First-principles data

- Ag2NiF4 (silver nickel fluoride) (space group #55): HSE theoretical minimum vertical gap between the valence and conduction bands 2.86 eV
- C24H30Cl4N4O2 (space group P-1): r2SCAN+rVV10 E(VB) − E(VB−1) 0.30 eV